We ran vdW-DF-C09 on Pt_Ti in C54 titanium disilicide (1 out of 12) and found that its N(E) within ~0.4 eV of EF is 0.350 states/eV per atom.
When K₈Na₃Tl₁₃ (space group R3̄m, rhombohedral) is calculated with PBEsol, the N(E) within ~0.4 eV of EF is 0.462 states/eV per atom, the shear modulus (VRH average) is 8.92 GPa, the Hill-averaged Young's modulus is 22.45 GPa, the elastic modulus C11 is 25.57 GPa, the elastic modulus C12 is 9.58 GPa and the elastic modulus C13 is 9.85 GPa.